{"formula": "Ga₂(BO₃)F₃", "sg": "P321, #150", "xc": "HSE06", "calculated least direct gap [eV]": 6.70}
{"formula": "AgMn₃O₆", "sg": "C2/m, #12", "xc": "r2SCAN+U", "remark": "the magnetic order is undecided", "net magnetic moment [μB/atom]": 1.0}